{"compound": "RbK2VSe3S", "space_group": "Pnma", "method": "r²SCAN+rVV10", "net spin moment [μB per atom]": 0.00}
{"compound": "NaSiB6", "space_group": "Cmce", "method": "r²SCAN+rVV10", "net spin moment [μB per atom]": 0.00}
{"compound": "ScHf7W4C12", "space_group": "Pm", "method": "r2SCAN meta-GGA", "net spin moment [μB per atom]": 0.00}
{"compound": "Ra4TiO6", "space_group": "I4/mmm", "method": "r2SCAN meta-GGA", "net spin moment [μB per atom]": 0.00}
{"compound": "Sc4Se3SCl4", "space_group": "P3m1", "method": "r²SCAN+D4", "net spin moment [μB per atom]": 0.00}
{"compound": "Hf4ZnC2Bi2", "space_group": "R3m", "method": "r2SCAN meta-GGA", "net spin moment [μB per atom]": 0.00}
{"compound": "CaFe2O4", "space_group": "Pnma", "method": "r²SCAN+U", "net spin moment [μB per atom]": 0.00}
{"compound": "BeTa2Sb2O9", "space_group": "C2/c", "method": "r2SCAN meta-GGA", "net spin moment [μB per atom]": 0.00}
{"compound": "ScZrMnAl3", "space_group": "R3m", "method": "r2SCAN meta-GGA", "net spin moment [μB per atom]": 0.00}
{"compound": "K2NaSrCaY3Mn4O16", "space_group": "P-1", "method": "r2SCAN meta-GGA", "remark": "the magnetic order is undecided", "net spin moment [μB per atom]": 0.43}
{"compound": "ordered GaSb0.125As0.875", "space_group": "Pmm2", "method": "r2SCAN meta-GGA", "net spin moment [μB per atom]": 0.00}
{"compound": "CoAlSi", "space_group": "F-43m", "method": "r2SCAN meta-GGA", "net spin moment [μB per atom]": 0.00}
{"compound": "PbSb2O6-type SrSb2O6", "method": "r2SCAN meta-GGA", "net spin moment [μB per atom]": 0.00}
{"compound": "Na2Al2Si2Te2Se5S", "space_group": "P-1", "method": "r²SCAN+rVV10", "net spin moment [μB per atom]": 0.00}
{"compound": "CsCu2ZnGe", "space_group": "P4/nmm", "method": "r²SCAN+rVV10", "net spin moment [μB per atom]": 0.00}
{"compound": "NiAu3", "space_group": "P4/mmm", "method": "r2SCAN meta-GGA", "net spin moment [μB per atom]": 0.00}
{"compound": "RuIn2Sn", "space_group": "P4_2/mnm", "method": "r2SCAN meta-GGA", "net spin moment [μB per atom]": 0.00}
{"compound": "InHf2NS2", "space_group": "R-3m", "method": "r2SCAN meta-GGA", "net spin moment [μB per atom]": 0.00}
{"compound": "Mg2CoIr5B2", "space_group": "P4/mbm", "method": "r2SCAN meta-GGA", "net spin moment [μB per atom]": 0.00}
{"compound": "Hf8N8Te9", "space_group": "R-3m", "method": "r2SCAN meta-GGA", "net spin moment [μB per atom]": 0.00}
{"compound": "Rb3NbTeS3", "space_group": "F-43m", "method": "r²SCAN+rVV10", "net spin moment [μB per atom]": 0.00}
{"compound": "Bi5AlTiSi5O21", "space_group": "P1", "method": "B3LYP", "net spin moment [μB per atom]": 0.00}
{"compound": "ordered Na1.5Li0.5SO4", "space_group": "P-1", "method": "r²SCAN+rVV10", "net spin moment [μB per atom]": 0.00}
{"compound": "Ca2Cu6Pt7AuO24", "space_group": "P-1", "method": "r2SCAN meta-GGA", "remark": "the magnetic order is undecided", "net spin moment [μB per atom]": 0.12}
{"compound": "KNaSr2Ti2Ta2N8", "space_group": "P4mm", "method": "r2SCAN meta-GGA", "net spin moment [μB per atom]": 0.00}
{"compound": "Ca2Hg5In", "space_group": "Pmmn", "method": "r²SCAN+rVV10", "net spin moment [μB per atom]": 0.00}
{"compound": "Cd12Zn3InNTe15", "space_group": "R3m", "method": "HSE06 hybrid DFT", "net spin moment [μB per atom]": 0.00}
{"compound": "Cs2Li2Cu2Te3", "space_group": "I-4m2", "method": "HSE06+D3", "net spin moment [μB per atom]": 0.00}
{"compound": "Hf5Te2", "space_group": "I4/mmm", "method": "r²SCAN+D4", "net spin moment [μB per atom]": 0.00}
{"compound": "TaW3", "space_group": "Immm", "method": "r2SCAN meta-GGA", "net spin moment [μB per atom]": 0.00}
{"compound": "Ba4Au2Br", "space_group": "R-3m", "method": "r²SCAN+rVV10", "remark": "the magnetic order is undecided", "net spin moment [μB per atom]": 0.11}
{"compound": "WTe2S2O15", "space_group": "Cc", "method": "r²SCAN+D4", "net spin moment [μB per atom]": 0.00}